Simulation summary

* Rh(CH$_2$CHCH$_2$)(CO)$_2$* + H* → Rh(CO)$_2$* + CH$_3$CHCH$_2$* step on the (211) surface of Rh: harmonic transition-state theory on optB88-vdW//rev-vdW-DF2 (remark: the same calculation in rev-vdW-DF2 missed its lab check on barriers; the saddle is only one stage's, and another may be higher; DFT didn't follow the whole path) log10 of the forward rate constant in s⁻¹ at 200 °C, per site at unit coverages 2.4, log10 of the forward rate constant in s⁻¹ at 300 °C, per site at unit coverages 4.3, log10 of the forward rate constant in s⁻¹ at 400 °C, per site at unit coverages 5.6, log10 of the reverse rate constant in s⁻¹ at 300 °C, per site at unit coverages 5.1
* Pca2₁ Hf$_{0.5}$Zr$_{0.5}$O$_2$ with 6.25% Sc on cation sites, compensated by vacancies on 1.56% of O sites, (111) film, 0% biaxial strain, Hf$_{15}$Zr$_{15}$Sc$_2$O$_{63}$ SQS cell, homogeneous polarization switching with polar and spacer layers interchanged: DFT (PBEsol) (remark: the same calculation in r2SCAN+rVV10 missed its lab check; real films switch at far lower fields) intrinsic E$_c$ from the steepest slope of the path (forward) 11.6 MV/cm, E$_c$ (intrinsic, max. path slope, backward) 10.6 MV/cm
* M-phase (P21/c) Hf$_{0.5}$Zr$_{0.5}$O$_2$ (110) film with 8 layers of metal ions and vacuum on both sides, alternately stacked Hf and Zr planes, 2 F replacing one O at a coverage of 3 substitution(s) per 38 Å² cell on each face: r2SCAN+rVV10 (remark: not checked against measurements) interlayer relaxation between cation layers 7 and 8 relative to the bulk (numbered from the surface with the higher vacuum level) 5.0 %
* gaseous BN, name: boron mononitride: ωB97M-V//ωB97X-D3(BJ) N 2p character of the vertically ionized orbital 72 %, B 2p character of the vertically ionized orbital 23 %, weight of the vertical-ionisation hole orbital outside the span of the occupied free-atom shells 5 %, r$_{rms}$ of the orbital vacated on vertical ionisation 1.1 Å
* NEt3 adsorbed on bare Ru(0001), coverage 0.99 × 10¹⁴ cm⁻², molecular state: r2SCAN+rVV10 shortest adsorbate–surface N–Ru distance 2.38 Å, shortest adsorbate–surface H–Ru distance 2.04 Å, largest Δd(C-N) on adsorption 0.032 Å, largest Δd(C-H) on adsorption 0.024 Å, largest change in C-C bond length on adsorption -0.010 Å
* Si(111) with a monolayer of H (one on each outermost Si atom), etch step (*Si)GeH2(OH) + HCl(g) → *SiH + GeH2Cl(OH)(g) (HCl breaking the last Ge-Si back bond), 1.15 nm² supercell: rev-vdW-DF2//r2SCAN+rVV10 (remark: not checked against measurements) energy of adsorption before reaction (negative = favourable) -0.42 eV, ΔE (separated reactants → separated products) -0.29 eV, energy change on forming the adsorbed products from the separated reactants -0.54 eV, desorption energy of the gas-phase product 0.25 eV
* Al(CH$_3$)$_2$Cl$_2$* + Ti(CH$_3$)Cl$_2$* → Ti(CH$_3$)$_2$Cl$_2$* + Al(CH$_3$)Cl$_2$* step on the (110) surface of Al$_3$Ti with Al termination: rev-vdW-DF2 (remark: this method missed its lab check; close to its periodic image, so may depend on the cell's size; only an estimate, as no saddle converged) E$_{TS}$ − E$_{IS}$, with the reactants adsorbed separately as the initial state 0.73 eV
* low-cristobalite SiO$_2$ (101) facet terminated by single silanols at 4.9/nm², C atom (in a molecule with no bond to the surface; bonded to H, 2 C and Ru; C-C 1.41 to 1.42 Å, C-Ru 2.22 Å; one of 6 alike) of intact adsorbed (benzene)(1,3-cyclohexadiene)ruthenium, adsorbed at a surface density of 0.61 × 10¹⁴ per cm²: HSE06 ΔSCF on r2SCAN+rVV10 geometries (remark: not checked against measurements) core-level C 1s binding-energy shift (relative to C bonded to H, 2 C and Ru in gaseous Ru(C6H6)(chd), 1.41, 1.42 and 2.24 Å from its heavy neighbours) 0.10 eV